Calculated properties

* Si: the Si(001) surface with 2 N and 2 H added, structure 008688: r²SCAN energy from the start -2.68 eV